First-principles data

With PBEsol+D3(BJ), we obtain for cubic InSb (F$\bar{4}$3m, #216) (fixed GaSb cell) a bulk modulus of 108 GPa. Measurements on unstrained InSb (zincblende, F-43m) find a bulk modulus of 47 GPa.
Calculations on tetragonal VMoO$_{5}$ (P4/n, #85) (biaxial ε$_{∥}$ = -2.4%, (001) plane) with HSE06 hybrid DFT yield a net spin moment of 0.1 μ_B/atom.
Calculations on tetragonal NaGdO$_{2}$ (I4$_{1}$/amd, #141) (biaxial ε$_{∥}$ = +2%, (001) plane) with r2SCAN meta-GGA yield a largest on-site spin moment of 6.864 Bohr magnetons.
Calculations on tetragonal WSeO$_{6}$ (P4mm, #99) (fixed WMoO$_{6}$ cell) with DFT (PBE) yield an electronic DOS in a window of about ±0.2 eV centered on the Fermi energy of 0.382 states/eV per atom.